crystal, symmetry, method, remark, result
LiCoB4(211), #55, DFT-r2SCAN, -, work function 4.75 eV
Dy9H11S8, #166, "an independent-particle absorption spectrum (r²SCAN+rVV10, shifted to HSE06's gap)", 4f levels left out, calculated height of the onset of absorption above the band gap 0.12 eV; birefringence at 589 nm 0.149; refractive index at 589 nm 2.74
NdCrS3, #62, DFT-r2SCAN, 4f moments left out, magnetic moment 0.00 μB/atom
Rb3InAs2, Ibam, r²SCAN+rVV10, -, density 4.00 g/cm³; energy above competing phases -15 meV/atom; cohesive energy 2.46 eV/atom
Ag2HgZn2, #127, r²SCAN+rVV10, -, plasma frequency along a 6.08 eV; plasma frequency along b 6.08 eV; plasma frequency along c 6.03 eV; highest plasma frequency of any direction 6.08 eV
W3N(10-17), #167, DFT-r2SCAN, -, surface energy 2.77 J/m2
Hg3Mo8Se16, #166, r²SCAN+rVV10, -, bulk modulus 43 GPa
K2MnV2O7, P42/mnm, r²SCAN+rVV10, -, magnetic moment 0.00 μB/atom
MnFeSi2(010), #4, DFT-r2SCAN, -, surface energy 1.88 J/m2
In2ZrS5, #164, r²SCAN+rVV10, -, magnetic moment 0.00 μB/atom
TlVCl6, #15, r²SCAN+rVV10, -, density 4.10 g/cm³; energy above competing phases 30 meV/atom; cohesive energy 3.19 eV/atom
Bi3PdGe2Sb3O18, #149, r²SCAN+rVV10, -, density 7.38 g/cm³; energy above competing phases 15 meV/atom; cohesive energy 4.48 eV/atom